DFT results

Cs2BaTe2 (Ibam), on the lattice of Cs2PbTe2; AM05; calculated band gap 2.33 eV